{"formula": "LaLuTaNbO8", "sg": "P2", "case": "-1% biaxial strain in the (010) plane", "xc": "DFT (PBEsol)", "average volume per atom [Å³ per atom]": 12.5}
{"formula": "monoclinic AlB3N3P", "sg": "Cm", "case": "+3% equibiaxial strain in (001)", "xc": "GFN1-xTB (tight binding)", "calculated lowest direct band-gap energy E_dir [eV]": 0.892}